When MoNi$_{3}$Ge$_{2}$Si$_{2}$ (Pm) is calculated with DFT-PBEsol, the formation energy per atom is -0.33 eV/atom.
We ran DFT (r2SCAN) on TaNb5C2N4 (C2/m) and found that its formation energy per atom is -1.05 eV/atom.
When B20 RuGe (P2$_{1}$3) is calculated with DFT-PBEsol, the formation energy per atom is -0.31 eV/atom.
We ran PET-MAD-S 1.6 (machine-learned potential) on In$_{4}$Ga$_{2}$P$_{3}$As$_{3}$ (Cm) and found that its formation energy per atom is -0.39 eV/atom.